Compound & Space group & System & lab value & Method & Ionization energy [eV] \\
\hline
UScCsSe5 & Cmcm, No. 63 & (010) surface plane, 2 Se termination above Cs, from the bulk band edges & - & r2SCAN+rVV10 & 4.38 \\
VIn2Te4 & P-3m1, No. 164 & (0001) surface plane, Te termination above In, from the bulk band edges & - & HSE06 hybrid DFT & 5.01 \\
Be2Ge2AsP3 & C2 & (11-1) surface, ending in As over BeGe, from the bulk band edges & - & HSE06 hybrid DFT & 5.55 \\
LiSr2Fe2N3 & C2/c & (110) surface, ending in half a plane of N over LiSrFe, from the bulk band edges & - & r2SCAN meta-GGA & 2.54 \\
SnZrF6 & P2/c, No. 13 & (001) surface plane, F termination above F and F, from the bulk band edges & - & HSE06 hybrid DFT & 8.42 \\
8H-zinc sulfide & - & (10-10) surface plane, Zn3S3 termination above Zn3S3, from the bulk band edges & ZnS (phase not stated): ionisation energy 7.5 eV & HSE06 hybrid DFT & 7.00 \\
CsNH2SO3 (cesium sulfamate) & P21/c, No. 14 & (10-2) surface plane, half a layer of H termination above N, half a layer of H and O, from the bulk band edges & - & HSE06 hybrid DFT & 6.75 \\
Ca2O2F2 & C2/m, No. 12 & (110) surface plane, F termination above Ca, from the bulk band edges & - & r2SCAN meta-GGA & 6.44 \\
CdHg3S4 & I-42m, No. 121 & (110) surface plane, HgCdS2 termination above Hg2S2, from the bulk band edges & - & HSE06 hybrid DFT & 6.19 \\
ThOTe (thorium oxytelluride) & P4/nmm, No. 129 & (001) surface plane, Te termination above Th, from the bulk band edges & - & HSE06 hybrid DFT & 6.02 \\
OsBr4 (osmium tetrabromide) & Pbca, No. 61 & (011) surface plane, Br termination above Br, OsBr3 and OsBr3, from the bulk band edges & - & r2SCAN+rVV10 & 6.14 \\
GaCd2AgSe4 & I-42m, No. 121 & (101) surface plane, half a layer of Ag termination above Se, from the bulk band edges & - & HSE06 hybrid DFT & 6.05 \\
YSc3(BO3)4 & R32 & (11-23) surface, ending in half a plane of O over half a plane of Sc, B, 2 O, 2 O (out of 3 O), half a plane of B, Sc, 2 O, 2 O and B, from the bulk band edges & - & HSE06 hybrid DFT & 7.88 \\
double perovskite FeCa2SbO6 & - & (001) surface plane, Ca2O2 termination above 2 O, from the bulk band edges & - & r2SCAN+U & 4.42 \\
Ba2Cu2HfSe5 & C2/m & (010) surface, ending in Ba2Cu2HfSe5 over Ba2Cu2HfSe5, from the bulk band edges & - & r2SCAN+rVV10 & 3.88 \\
AgYSrTe3 & Cmcm, No. 63 & (010) surface plane, Sr termination above 2 Te, from the bulk band edges & - & r2SCAN+rVV10 & 3.47 \\
CaSiP2O8 & C2/m, No. 12 & (001) surface plane, half a layer of Ca termination above O, from the bulk band edges & - & HSE06 hybrid DFT & 5.88 \\
LaRhO3 (lanthanum rhodate) & Pnma, No. 62 & (001) surface plane, 2 O termination above O, from the bulk band edges & - & HSE06 hybrid DFT & 5.32 \\
Sr3NaSbO6 & R-3c, No. 167 & (01-12) surface plane, half a layer of NaSr termination above O, from the bulk band edges & - & HSE06 hybrid DFT & 3.95 \\
Ca2GaNbO6 & C2/m & (111) surface, ending in half a plane of O over half a plane of O and O, from the bulk band edges & - & r2SCAN meta-GGA & 7.18 \\
Rb2Co3S4 & Ibam & (110) surface, ending in half a plane of Co over 2 S and Rb, from the bulk band edges & - & r2SCAN meta-GGA & 4.49 \\
SnRhTa & F-43m, No. 216 & (110) surface plane, SnRhTa termination above SnRhTa, from the bulk band edges & - & HSE06 hybrid DFT & 5.06 \\
zinc-blende GeSi & - & (100) surface plane, Si termination above Ge, from the bulk band edges & - & r2SCAN meta-GGA & 4.97 \\
delafossite silver aluminate & R-3m, No. 166 & (01-15) surface plane, half a layer of Ag termination above O, from the bulk band edges & - & HSE06 hybrid DFT & 5.16 \\
rutile-type manganese(II) fluoride & - & (110) surface plane, F termination above Mn2F2, from the bulk band edges & - & HSE06 hybrid DFT & 7.69 \\
Al3InSb4 & P-43m, No. 215 & (110) surface plane, Al2Sb2 termination above InAlSb2, from the bulk band edges & - & r2SCAN+rVV10 & 5.03 \\
ULi4O5 & I4/m, No. 87 & (101) surface plane, O termination above Li, O and U, from the bulk band edges & - & r2SCAN meta-GGA & 5.65 \\
Na4P4O8N4H4·2H2O & C2/c & (11-1) surface, ending in H (out of PONH3) over OH (out of NaO2NH2), H (out of NaO2H), O, NaO2 (out of NaO2H), NaONH (out of NaO2NH2), PH, Na, PONH2 (out of PONH3) and NaPO, from the bulk band edges & - & HSE06 hybrid DFT & 6.78 \\
SnIn2ZnSb4 & I-42m, No. 121 & (001) surface plane, half a layer of In termination above 2 Sb, from the bulk band edges & - & r2SCAN+rVV10 & 4.35 \\
UAuRbSe3 & Cmcm, No. 63 & (011) surface plane, Au termination above Se, from the bulk band edges & - & r2SCAN+rVV10 & 4.85 \\
BaSe2O5 (barium diselenite) & P21/c, No. 14 & (011) surface plane, half a layer of O termination above Se, O, O, Se, half a layer of O and O, from the bulk band edges & - & HSE06 hybrid DFT & 7.46 \\
Ga2BaSe4 & Cccm, No. 66 & (001) surface plane, half a layer of Ba termination above Se, from the bulk band edges & - & r2SCAN+rVV10 & 4.29 \\